Calculated properties

Rb₃CuO₂ [P2₁/c], at T = 300 K by r2SCAN meta-GGA -> 50% thermal conductivity accumulation frequency 25 1/cm, 90% thermal conductivity accumulation frequency 92 1/cm
Zn₂SnSiP₄ [I-4], at T = 600 K by r2SCAN meta-GGA -> 50% thermal conductivity accumulation frequency 47 1/cm, 90% thermal conductivity accumulation frequency 78 1/cm
diniobium trioxide [C2/c], at T = 600 K by r2SCAN meta-GGA -> 50% thermal conductivity accumulation frequency 97 1/cm, 90% thermal conductivity accumulation frequency 216 1/cm
SrCaMgSbP [Cmc2₁], at T = 600 K by r²SCAN+rVV10 -> 50% thermal conductivity accumulation frequency 44 1/cm, 90% thermal conductivity accumulation frequency 122 1/cm
ZnInAlTe₂Se₂ [P1], at T = 300 K by r²SCAN+rVV10 -> 50% thermal conductivity accumulation frequency 33 1/cm, 90% thermal conductivity accumulation frequency 66 1/cm
LaPtAlO₆ [P312], at T = 300 K by r2SCAN meta-GGA -> 50% thermal conductivity accumulation frequency 61 1/cm, 90% thermal conductivity accumulation frequency 173 1/cm
bismuth orthoniobate [Pnna], at T = 300 K by r2SCAN meta-GGA -> 50% thermal conductivity accumulation frequency 60 1/cm, 90% thermal conductivity accumulation frequency 297 1/cm
La₃AlVSe₇ [P6₃], at T = 300 K by r²SCAN+rVV10 -> 50% thermal conductivity accumulation frequency 32 1/cm, 90% thermal conductivity accumulation frequency 102 1/cm
Ba₄PtO₆ [R-3c], at T = 600 K by r2SCAN meta-GGA -> 50% thermal conductivity accumulation frequency 46 1/cm, 90% thermal conductivity accumulation frequency 168 1/cm
CrMo₂Se₄S₂ [Pc], at T = 600 K by r²SCAN+rVV10 -> 50% thermal conductivity accumulation frequency 71 1/cm, 90% thermal conductivity accumulation frequency 135 1/cm
CsHoCoSe₃ [Cmcm], at T = 300 K by r²SCAN+rVV10 -> 50% thermal conductivity accumulation frequency 42 1/cm, 90% thermal conductivity accumulation frequency 100 1/cm
MgInGaF6 [P312], at 300 K by r2SCAN meta-GGA -> 50% thermal conductivity accumulation frequency 107 1/cm, 90% thermal conductivity accumulation frequency 291 1/cm
La₃Y₁₃O₂₄ [C2], at T = 600 K by r2SCAN meta-GGA -> 50% thermal conductivity accumulation frequency 54 1/cm, 90% thermal conductivity accumulation frequency 112 1/cm
CaSc₂VO₆ [P1], at T = 300 K by r²SCAN+U -> 50% thermal conductivity accumulation frequency 70 1/cm, 90% thermal conductivity accumulation frequency 192 1/cm
CaY₂Se₄ [Imma], at T = 600 K by r²SCAN+rVV10 -> 50% thermal conductivity accumulation frequency 47 1/cm, 90% thermal conductivity accumulation frequency 128 1/cm
Ba₂TaAs₃ [Cmcm], at T = 600 K by r²SCAN+rVV10 -> 50% thermal conductivity accumulation frequency 45 1/cm, 90% thermal conductivity accumulation frequency 106 1/cm
Sr₃(BO₃)P [P6₃/mmc], at T = 300 K by r2SCAN meta-GGA -> 50% thermal conductivity accumulation frequency 52 1/cm, 90% thermal conductivity accumulation frequency 169 1/cm
LaZr2F11 [Ibam], at 300 K by r2SCAN meta-GGA -> 50% thermal conductivity accumulation frequency 75 1/cm, 90% thermal conductivity accumulation frequency 285 1/cm
DyBi₂O₄Cl [P4/mmm], at T = 600 K by r2SCAN meta-GGA -> 50% thermal conductivity accumulation frequency 60 1/cm, 90% thermal conductivity accumulation frequency 328 1/cm
HfZrO4 [P21/c], at 300 K by r2SCAN meta-GGA -> 50% thermal conductivity accumulation frequency 76 1/cm, 90% thermal conductivity accumulation frequency 234 1/cm
Pb₂PdCl₆ [P2₁/c], at T = 300 K by r²SCAN+rVV10 -> 50% thermal conductivity accumulation frequency 24 1/cm, 90% thermal conductivity accumulation frequency 80 1/cm
SbP5 [Cm], at 600 K by r²SCAN+rVV10 -> 50% thermal conductivity accumulation frequency 78 1/cm, 90% thermal conductivity accumulation frequency 200 1/cm
K₃CeY₂Se₆ [C2/m], at T = 600 K by r²SCAN+rVV10 -> 50% thermal conductivity accumulation frequency 60 1/cm, 90% thermal conductivity accumulation frequency 126 1/cm
double perovskite Sr₂CaIrO₆, at T = 600 K by r2SCAN meta-GGA -> 50% thermal conductivity accumulation frequency 55 1/cm, 90% thermal conductivity accumulation frequency 136 1/cm
Rb2Pt3S4 [Fmmm], at 600 K by r²SCAN+rVV10 -> 50% thermal conductivity accumulation frequency 49 1/cm, 90% thermal conductivity accumulation frequency 158 1/cm
ordered Mg₀.₅Zn₀.₅Se [Pmc2₁], at T = 300 K by r²SCAN+rVV10 -> 50% thermal conductivity accumulation frequency 45 1/cm, 90% thermal conductivity accumulation frequency 92 1/cm
defect chalcopyrite mercury gallium telluride [I-4], at T = 300 K by r²SCAN+rVV10 -> 50% thermal conductivity accumulation frequency 21 1/cm, 90% thermal conductivity accumulation frequency 54 1/cm
Ba₆Ni₅O₁₅ [R32], at T = 300 K by r²SCAN+U -> 50% thermal conductivity accumulation frequency 40 1/cm, 90% thermal conductivity accumulation frequency 157 1/cm
AgCuGa₂O₄ [P-6m2], at T = 300 K by r2SCAN meta-GGA -> 50% thermal conductivity accumulation frequency 82 1/cm, 90% thermal conductivity accumulation frequency 204 1/cm
scandium monosilicate [I4₁/amd], at T = 300 K by r2SCAN meta-GGA -> 50% thermal conductivity accumulation frequency 106 1/cm, 90% thermal conductivity accumulation frequency 253 1/cm
Ca₂Ga₂O₅ [Ima2], at T = 300 K by r2SCAN meta-GGA -> 50% thermal conductivity accumulation frequency 63 1/cm, 90% thermal conductivity accumulation frequency 254 1/cm
YScSe₃ [R3], at T = 600 K by r²SCAN+rVV10 -> 50% thermal conductivity accumulation frequency 39 1/cm, 90% thermal conductivity accumulation frequency 94 1/cm